With r²SCAN+U, we obtain for sodium lanthanum cerium fluoride (Na2LaCeF8) (#119) a NN Ce–F separation of 2.40 Å, a NN La–F separation of 2.42 Å and a NN Na–F separation of 2.46 Å. Calculations on lanthanum tantalum nitride (La4TaN5) (#79) with DFT (r2SCAN) yield a NN Ta–N separation of 1.90 Å and a NN La–N separation of 2.47 Å.